Computed values

Compound & Symmetry & Functional & Remark & Formation energy per atom [eV/atom] \\
\hline
Au$_3$BaSi & R3m, no. 160 & r²SCAN+SOC & doubtful: it includes the strain energy of another functional's geometry & -0.61 \\
Bi$_2$AcLi$_2$K & P$\bar{3}$m1, no. 164 & r²SCAN-L & doubtful: it includes the strain energy of another functional's geometry & -0.80 \\
Ge$_6$S$_3$Se$_2$Te & Cm, no. 8 & r²SCAN & doubtful: it relaxed to a cell whose proportions differ from the given one's by over 8% & -0.17 \\
Mg$_3$Ca$_5$C$_{16}$ & Fmmm, no. 69 & r²SCAN & - & 0.00 \\